Computed values

r2SCAN gives Ca$_2$OBrF (space group C2/m, No. 12) a hole mass (along b) of 4.7 m_e, a hole mass (at 10° from a) of 9.5 m_e and a hole mass (at 10° from the normal to the ab plane) of 46 m_e.

r2SCAN+rVV10 gives ScNpBr$_6$ (space group C2/m, No. 12) a hole mass (at 3° from [10−1]) of 1.7 m_e, a hole mass (at 4° from [101]) of 7.4 m_e and a hole mass (along b) of 15 m_e.

r2SCAN predicts that Cs2CaZn2O4 (space group C2/m) has a hole mass (at 13° from c) of 2.0 m_e, a hole mass (along b) of 4.0 m_e and a hole mass (at 13° from the normal to the bc plane) of 5.1 m_e.

r2SCAN+rVV10 predicts that Cd(OH)Br (space group P6$_3$mc, No. 186) has a hole mass (in the ab plane) of 1.8 m_e and a hole mass (along c) of 24 m_e.

r2SCAN+rVV10 gives orthorhombic CeCl2F2 (space group Cmmm, orthorhombic) a hole mass (along c) of 1.1 m_e, a hole mass (along a) of 2.3 m_e and a hole mass (along b) of 3.8 m_e.

r2SCAN gives Li$_4$PtRhO$_6$ (space group C2, No. 5) a hole mass (at 6° from a) of 2.9 m_e, a hole mass (along b) of 7.9 m_e and a hole mass (at 6° from the normal to the ab plane) of 18 m_e.

r2SCAN+U predicts that Li$_5$Mn$_3$Cr$_2$O$_{10}$ (space group P$\bar{1}$, No. 2) has a hole mass (at 21° from [101]) of 6.0 m_e, a hole mass (at 13° from [110]) of 12 m_e and a hole mass (at 10° from [1−1−1]) of 38 m_e.

r2SCAN+rVV10 gives Cs$_2$NaTlBi$_2$ (space group Ibam, No. 72) a hole mass (along a) of 0.27 m_e, a hole mass (along c) of 0.69 m_e and a hole mass (along b) of 3.2 m_e.

r2SCAN predicts that Sr$_6$Ir$_5$O$_{15}$ (space group R32, No. 155) has a hole mass (in the ab plane) of 14 m_e and a hole mass (along c) of 5.7 m_e.

r2SCAN+U+rVV10 gives KTlMoCl$_6$ (space group P$\bar{3}$1c, No. 163) a hole mass (in the ab plane) of 2.6 m_e and a hole mass (along c) of 4.7 m_e.

r2SCAN+U gives Mn$_2$P$_5$O$_{16}$ (space group P2/c, No. 13) a hole mass (at 16° from the normal to the ab plane) of 1.6 m_e, a hole mass (at 16° from a) of 15 m_e and a hole mass (along b) of 31 m_e.

r2SCAN predicts that hexagonal KLiSO$_4$ has a hole mass (in the ab plane) of 13 m_e and a hole mass (along c) of 2.7 m_e.

r2SCAN+U predicts that Mg$_2$MnHfO$_6$ (space group R3, No. 146) has a hole mass (in the ab plane) of 4.9 m_e and a hole mass (along c) of 3.0 m_e.

r2SCAN predicts that KNaF2 (space group R-3m) has a hole mass (in the ab plane) of 7.8 m_e and a hole mass (along c) of 5.7 m_e.

r2SCAN+rVV10 predicts that ordered KTe$_{0.5}$S$_{1.5}$ (space group P2$_1$/c, No. 14) has a hole mass (along b) of 8.9 m_e, a hole mass (at 2° from the normal to the bc plane) of 16 m_e and a hole mass (at 2° from c) of 27 m_e.

r2SCAN+rVV10 gives Cd$_3$TeSe$_2$ (space group Fdd2, No. 43) a hole mass (along a) of 0.56 m_e, a hole mass (along c) of 0.74 m_e and a hole mass (along b) of 1.0 m_e.

r2SCAN predicts that Cs2H2P2O7 (space group C2/c) has a hole mass (along [10−1]) of 5.1 m_e and a hole mass (along b) of 36 m_e.

r2SCAN gives AlNbO$_4$ (space group Pnc2, No. 30) a hole mass (along c) of 0.99 m_e, a hole mass (along a) of 3.9 m_e and a hole mass (along b) of 8.9 m_e.

r2SCAN gives NaHgCdF$_6$ (space group Pc, No. 7) a hole mass (at 3° from c) of 8.5 m_e, a hole mass (along b) of 39 m_e and a hole mass (at 3° from the normal to the bc plane) of 48 m_e.

r2SCAN+rVV10 gives NaTlRuBr$_6$ (space group C2, No. 5) a hole mass (at 15° from the normal to the bc plane) of 2.3 m_e, a hole mass (at 15° from c) of 7.8 m_e and a hole mass (along b) of 8.2 m_e.

r2SCAN+U+rVV10 predicts that PbMgMnBr$_6$ (space group P$\bar{3}$1c, No. 163) has a hole mass (in the ab plane) of 1.8 m_e and a hole mass (along c) of 2.6 m_e.

r2SCAN+rVV10 predicts that C$_{18}$H$_{17}$ClO$_2$S (space group P$\bar{1}$, No. 2) has a hole mass (at 12° from [110]) of 6.4 m_e and a hole mass (at 17° from [1−10]) of 12 m_e.

r2SCAN+rVV10 gives Cs$_2$VTe$_3$ (space group Cmcm, No. 63) a hole mass (along c) of 0.28 m_e.

r2SCAN+U predicts that CoMnCrO$_4$ (space group P4$_1$22, No. 91) has a hole mass (in the ab plane) of 9.4 m_e and a hole mass (along c) of 3.2 m_e.

r2SCAN+rVV10 predicts that trigonal TmAgTe2 (space group P-3m1, trigonal) has a hole mass (in the ab plane) of 0.23 m_e and a hole mass (along c) of 0.63 m_e.

r2SCAN gives AgCu$_4$F$_7$ (space group Imm2, No. 44) a hole mass (along a) of 3.8 m_e, a hole mass (along c) of 6.1 m_e and a hole mass (along b) of 20 m_e.

r2SCAN gives Na$_4$LiOsO$_6$ (space group C2/m, No. 12) a hole mass (along b) of 6.5 m_e, a hole mass (at 8° from the normal to the bc plane) of 8.6 m_e and a hole mass (at 8° from c) of 32 m_e.

r2SCAN predicts that Na$_2$CeNpN$_4$ (space group P2/m, No. 10) has a hole mass (at 13° from c) of 1.6 m_e, a hole mass (along b) of 4.0 m_e and a hole mass (at 13° from the normal to the bc plane) of 18 m_e.

r2SCAN gives P-phase NaNbO3 (space group Pbcm) a hole mass (along c) of 3.2 m_e, a hole mass (along b) of 4.8 m_e and a hole mass (along a) of 5.0 m_e.

r2SCAN+rVV10 predicts that CsIn$_3$Br$_8$ (space group P$\bar{3}$m1, No. 164) has a hole mass (in the ab plane) of 2.8 m_e and a hole mass (along c) of 6.9 m_e.

r2SCAN+rVV10 gives Cu$_2$MgSnTe$_4$ (space group I$\bar{4}$, No. 82) a hole mass (in the ab plane) of 0.53 m_e and a hole mass (along c) of 0.58 m_e.

r2SCAN predicts that HgAlIO$_6$ (space group P$\bar{3}$1c, No. 163) has a hole mass (in the ab plane) of 1.4 m_e and a hole mass (along c) of 0.78 m_e.